Computed values

Crystal & Space group & System & Method & Result \\
\hline
ZnTe & F-43m & Be on Zn's site & r2SCAN+rVV10 & Bader charge of the Be atom in charge state 0 1.56 e \\
ferroelectric LiO₃Ta & - & Be(Li) & r²SCAN & Bader charge of the Be atom in charge state +1 1.77 e \\